Computed values

When Ta(NMe2)5 adsorbed on a free monolayer of WS2 (intact molecule, surface coverage 0.72 nm^-2) is calculated with r2SCAN+rVV10, the shortest nonbonded H···S distance between adsorbate H and surface S is 2.86 angstrom and the maximum adsorption-induced Ta–N bond length change is 0.016 angstrom.